sapphire (alumina), germanium-for-aluminum substitution (Ge_Al), q = -2, S = 1/2, approximately C3 symmetry | PBEsol on HSE06 geometries (remark: this charge is never the stable one) | net spin on all the Al atoms: 0.09 electrons | net spin on all the Ge atoms: 0.52 electrons | net spin on all the O atoms: 0.39 electrons